Simulation summary

crystal	symmetry	theory	mass per unit volume [g/cm^3]	formation energy ΔE_cp relative to the most competing phases [meV per atom]	E_coh per atom [eV atom⁻¹]	density of states at the Fermi level [per eV per atom]
CaCo2Cu2	I4/mmm	r2SCAN meta-GGA	6.07	345	3.58	0.58